Q: What does MACE-MPA-0 (machine-learned potential) give for NbCu2 (I4/mmm) (on the lattice of NbNi2)?
A: The lowest zone-center optical phonon frequency (negative if imaginary) is 186.4 cm^-1.

Q: What does r2SCAN+D3(BJ) give for Cu$_{2}$BaS$_{2}$ (I4$_{1}$/amd) ((001) biaxial strain, ε = -3%)?
A: The lowest zone-center optical phonon frequency (negative if imaginary) is 22.69 cm^-1, the average high-frequency dielectric constant is 5.716 and the directionally averaged long-wavelength refractive index is 2.391.

Task: estimate the MACE-MPA-0+D3(BJ) (machine-learned potential) result for Ga$_{3}$In$_{2}$P$_{3}$As$_{2}$ (R3m) ((11$\bar{2}$0) biaxial strain, ε = +1.5%).
Answer: lowest zone-center optical phonon frequency (negative if imaginary) 38.38 cm^-1

Task: estimate the PET-MAD-S 1.6+D3(BJ) (machine-learned potential) result for YGe2NbO8 (I-4).
Answer: lowest zone-center optical phonon frequency (negative if imaginary) 147.6 cm^-1, orientation-averaged phonon thermal conductivity at 300 K 6.600 W/(m K), in-plane (⊥ c) lattice thermal conductivity at 300 K 7.808 W/(m K), κ$_{ph}$ ∥ c at 300 K 4.184 W/(m K) and isotopically pure lattice thermal conductivity κ$_{pure}$ at 300 K, averaged over x, y and z 6.642 W/(m K)

Task: estimate the rev-vdW-DF2 result for Pd$_{2}$Te$_{2}$IBr$_{3}$ (Pm).
Answer: lowest zone-center optical phonon frequency (negative if imaginary) 21.88 cm^-1

Task: estimate the PBEsol result for HgCs$_{2}$GeSe$_{4}$ (I$\bar{4}$2m).
Answer: lowest zone-center optical phonon frequency (negative if imaginary) 34.51 cm^-1, average high-frequency dielectric constant 5.918, directionally averaged long-wavelength refractive index 2.433 and birefringence n$_{∥}$ − n$_{⊥}$ relative to the optic axis 0.433

Q: What does PET-OMat-S (machine-learned potential) give for Ga3AlN3Sb (Cm) (+1.2% biaxial strain in the (001) plane)?
A: The lowest zone-center optical phonon frequency (negative if imaginary) is 106.1 cm^-1.

Task: estimate the HSE06 result for Ca$_{5}$Te$_{3}$SSe (Cm) (fixed Sr$_{5}$Te$_{3}$SSe cell).
Answer: lowest zone-center optical phonon frequency (negative if imaginary) 49.06 cm^-1

Q: What does PBEsol give for NiCo$_{7}$Ti$_{4}$ (P2/m) (at 10 gigapascals)?
A: The lowest zone-center optical phonon frequency (negative if imaginary) is -56.32 cm^-1.

Task: estimate the r2SCAN result for CdRbP (P6$_{3}$/mmc).
Answer: lowest zone-center optical phonon frequency (negative if imaginary) 46.83 cm^-1

Q: What does PBEsol give for Cd2HgSe3 (Cmc21)?
A: The lowest zone-center optical phonon frequency (negative if imaginary) is 25.51 cm^-1, the orientation-averaged phonon thermal conductivity at 300 K is 1.578 W/(m K) and the isotopically pure lattice thermal conductivity κ$_{pure}$ at 300 K, averaged over x, y and z is 1.587 W/(m K).

Q: What does PBEsol give for GaNb (Cmcm) ((010) biaxial strain, ε = -1%)?
A: The lowest zone-center optical phonon frequency (negative if imaginary) is 92.58 cm^-1.

Task: estimate the PBEsol result for Be$_{3}$Hg$_{2}$S$_{3}$Te$_{2}$ (R3m).
Answer: lowest zone-center optical phonon frequency (negative if imaginary) 10.93 cm^-1

Q: What does r2SCAN+D3(BJ) give for 1T-ZrTe2 (P-3m1) (+4.5% uniaxial strain along [1-100], other dimensions held)?
A: The lowest zone-center optical phonon frequency (negative if imaginary) is 102.4 cm^-1.

Q: What does HSE06 give for Au$_{2}$ZrHf (Pmmm)?
A: The lowest zone-center optical phonon frequency (negative if imaginary) is 67.85 cm^-1.

Q: What does r2SCAN+D3(BJ) give for Sn2TiS2Se4 (P-3m1) (+3% biaxial strain in the (0001) plane, other dimensions held)?
A: The lowest zone-center optical phonon frequency (negative if imaginary) is -119.9 cm^-1.

Task: estimate the r2SCAN+D3(BJ) result for Mo₃ReS₄Se₂Te₂ (P3m1).
Answer: lowest zone-center optical phonon frequency (negative if imaginary) 17.16 cm^-1

Q: What does LDA give for MoSe$_{2}$ (P6$_{3}$mc)?
A: The lowest zone-center optical phonon frequency (negative if imaginary) is 31.40 cm^-1.

Q: What does SevenNet-l3i5 (machine-learned potential) give for Hg2CuTi-type CoTi$_{2}$Si (fixed Ti$_{2}$CoGa cell)?
A: The lowest zone-center optical phonon frequency (negative if imaginary) is 64.80 cm^-1.

Task: estimate the r2SCAN+D3(BJ) result for H$_{2}$InBr$_{5}$ (P1).
Answer: lowest zone-center optical phonon frequency (negative if imaginary) 24.35 cm^-1

Q: What does r2SCAN give for In$_{5}$As$_{4}$Sb (I$\bar{4}$m2)?
A: The lowest zone-center optical phonon frequency (negative if imaginary) is 37.94 cm^-1.

Q: What does rVV10 give for Se$_{2}$I (C2/m)?
A: The lowest zone-center optical phonon frequency (negative if imaginary) is -66.25 cm^-1.

Task: estimate the GFN1-xTB (tight binding) result for Ge$_{3}$Si$_{2}$ (Imm2).
Answer: lowest zone-center optical phonon frequency (negative if imaginary) 56.33 cm^-1

Q: What does PBEsol give for Sn$_{7}$C (Pm)?
A: The lowest zone-center optical phonon frequency (negative if imaginary) is 17.96 cm^-1.